Computed values

According to GAM, CsLiS2 (space group Imm2) has an electron band mass of 0.65 mₑ.

According to SG4, BaAs (space group C2/m, no. 12) has a density of states N(E) averaged over approximately E_F ± 0.2 eV of 0.135 states/eV per atom.

According to LDA, ordered MgPbSe0.5Te1.5 (space group P-4m2, no. 115) has a reciprocal of the direction-averaged inverse hole effective mass of 0.751 mₑ.

According to HSE06, In2Ga2BN5 (space group R3m) (remark: doubtful: it includes the strain energy of another functional's geometry) has a ΔE_f of -0.04 eV per atom.

According to r2SCAN, FePTe (space group P21/c) has a ΔE_f of -0.23 eV per atom.

According to OFR2, PdLiIn2 (space group Fm-3m, no. 225) has a ΔE_f of -0.49 eV per atom.

At the SevenNet-0 (machine-learned potential) level, AuPd5As (space group P4/mmm, no. 123) shows a G_VRH of 32.54 GPa, an aggregate Young's modulus Y (VRH) of 90.60 GPa, a single-crystal elastic constant C11 of 177.5 GPa, a single-crystal elastic constant C12 of 114.5 GPa, a single-crystal elastic constant C13 of 125.2 GPa and a single-crystal elastic constant C33 of 175.2 GPa.

At the LDA level, Hf2Ta3VC4 (space group C2) shows a density of states N(E) averaged over approximately E_F ± 0.4 eV of 0.344 states/eV per atom.